Crystal & Case & Functional & Remark & Result \\
\hline
the aqueous cleavage of the Si-H bond of SiHF2-H by HF2⁻ & 3 further explicit waters, etchant at 1 mol/L, associative path & ωB97M-V/SMD//B3LYP-D4 & this method missed its lab check & free energy of the pre-reaction complex with respect to the isolated reactants at 25 °C 27.5 kJ/mol; Gibbs energy change from the separated reactants to the first intermediate (adduct) at 25 °C -9.4 kJ/mol; G(INT2, adduct) − G(separated reactants) at 25 °C 20.8 kJ/mol; Gibbs energy of the third transition state relative to the separated reactants (Si-H breaks and H transfer, 25 °C) 31.2 kJ/mol; Gibbs energy ΔG of the post-reactive complex relative to the reactants at infinite separation (25 °C) -121.6 kJ/mol \\
PF3(ads) on P-precovered Ir(111) with an P areal density of 5.0 × 10^14 cm⁻² & slab cell with a surface area of 1.61 nm² & r²SCAN+rVV10//rev-vdW-DF2 & the same calculation in rev-vdW-DF2 missed its lab check on clean surfaces; the surface itself rearranges; the layer rearranges into a higher form than its reference, and a lower one may exist; the clean surface's cell may differ in width & change in adsorbate binding energy from the clean surface (positive = weakened, negative = strengthened) 0.62 eV \\